DFT-HSE06 gives monoclinic Sr$_{2}$GdRuO$_{6}$ (P2$_{1}$/c, No. 14) a calculated bandgap energy of 2.40 eV.
DFT-HSE06 gives tetragonal LaAgTa$_{2}$O$_{7}$ (I$\bar{4}$m2, No. 119) a calculated bandgap energy of 2.99 eV.
DFT-r2SCAN gives tetragonal FeNi$_{4}$Zn$_{3}$ (P4/mmm, No. 123) a calculated bandgap energy of 0.00 eV.
DFT-HSE06 gives cubic Ca$_{3}$PBr$_{3}$ (Pm$\bar{3}$m, No. 221) a calculated bandgap energy of 2.53 eV.